Q: What does r2SCAN on HSE06 geometries give for La$_\text{Zr}$ in monoclinic zirconium dioxide in P2$_1$/c (charge 0, spin 1/2, about C1 symmetry, nucleus: Zr with 7 O at 2.04 to 2.26 Å, 3.18 Å from the atom with the most spin) (remark: a lower, rearranged state exists; the isotropic part is numerically unsure by about 3 MHz; the isotropic part lacks core polarization; in a test radical the isotropic part was over 25% off the all-electron value)?
A: The ⁹¹Zr isotropic hyperfine coupling constant is 4.33 MHz.